## Li2AlInSe4 in I-4
DFT (PBE) results
transverse speed of sound in a polycrystal: 2.049 km/s
elastic Debye temperature: 231.3 K